Simulation summary

compound & system & functional & minimum bond distance r$_{min}$(Si–O) [Å] & largest bonded Si–O distance [Å] \\
\hline
bare α-quartz SiO2(0001), closed by siloxane bridges & surface Si atom (bonded to 4 O; 0.6 Å below the surface's top heavy atom; one of 14 alike) & r²SCAN+rVV10 & 1.60 & 1.62 \\